DFT results

GaZn3Ni8Co4 in Pm-3m by r2SCAN -> net moment 0.7 μB/atom